{"compound": "trigonal NbSi3C2Ge2", "space_group": "P3m1, no. 156", "method": "LDA", "density of states within about 0.4 eV of the Fermi energy [states/eV per atom]": 0.381}
{"compound": "trigonal AlCoCu2", "space_group": "P-3m1, no. 164", "system": "+0.75% uniaxial strain along [0001]", "method": "PBE", "density of states within about 0.4 eV of the Fermi energy [states/eV per atom]": 0.687, "maximum spin magnetic moment on a single atom [μB]": 1.716, "total energy per atom referenced to zero strain [meV/atom]": 0.435, "longitudinal stress in uniaxial tension (+) or compression (−) [GPa]": 1.631}
{"compound": "cubic Ni7Hf4Ge6", "space_group": "Im-3m, no. 229", "system": "+0.8% uniaxial strain along [001]", "method": "r2SCAN", "density of states within about 0.4 eV of the Fermi energy [states/eV per atom]": 0.723, "total energy per atom referenced to zero strain [meV/atom]": 0.413, "longitudinal stress in uniaxial tension (+) or compression (−) [GPa]": 1.267}
{"compound": "ZrN", "space_group": "I4/mmm", "system": "at 10 GPa", "method": "PBE", "density of states within about 0.4 eV of the Fermi energy [states/eV per atom]": 0.304}